First-principles data

GeCl4 on O-precovered Ir(111) (quarter monolayer, fcc hollows, 2×2 periodicity) (associative (non-dissociative) adsorption at 0.98 nm⁻²) was studied in rev-vdW-DF2 (remark: at best metastable, as a reacted form is lower in r2SCAN+rVV10), where its shortest bond from adsorbate Cl to surface Ir equals 2.39 Å.